{"compound": "pristine (001) facet of m-HfO2", "system": "C atom (bonded to 3 H and Si; one of 3 alike) of intact adsorbed SiMe4, 0.95 nm⁻² coverage", "method": "PBEsol ΔSCF on r²SCAN+rVV10 geometries", "remark": "not checked against measurements; the surface is metastable, as it has a lower form", "core-level C 1s binding-energy shift (relative to C bonded to 3 H and Si in gaseous SiMe4) [eV]": -0.12}
{"compound": "wurtzite zinc monoxide", "system": "Rh substitutional on Zn, charge +1, spin 1, about C3v symmetry, nucleus: Zn with 4 O at 1.94 to 2.01 Å, 2.99 Å from the atom with the most spin, mean of 3 alike", "method": "DD-PBE0 on HSE06 geometries", "quadrupole coupling eQVzz/h of ⁶⁷Zn [MHz]": 20.7, "net spin on the atom (in its Voronoi cell) [electrons]": -0.001}